First-principles data

## ZrTi2Pd [P4/mmm, #123]
HSE06 results
electronic density of states near the Fermi level (within about 0.2 eV): 0.852 states/eV per atom
mean magnitude of the group velocity on the Fermi surface: 3.376 10⁵ m/s

## Zn4Cu2Ga [I4/mmm], on the lattice of Au4Cu2Ga
HSE06 results
electronic density of states near the Fermi level (within about 0.2 eV): 0.244 states/eV per atom

## Sn3Ge2Si3 [P3m1, #156]
AM05 results
electronic density of states near the Fermi level (within about 0.2 eV): 0.177 states/eV per atom

## Fe2RuCd3 [P4/mmm, #123]
AM05 results
electronic density of states near the Fermi level (within about 0.2 eV): 0.867 states/eV per atom
spin polarization near the Fermi level: -62.27 %
largest on-site spin moment: 2.573 μ_B